Simulation summary

interstitial H near the interface between nitrided SiO2 and the (11-20) face of 4H-SiC, 4.9 Å into the amorphous SiO2 from interface 2, bonded to 1 O at charge +1, bonded to 1 Si at charge -1
functional: HISS
remark: one site in one model; a metastable level in HSE06; its depth differs with its charge; the same calculation in HSE06 missed its lab check
(0/-1) charge transition level above the VBM of 4H-SiC: 2.04 eV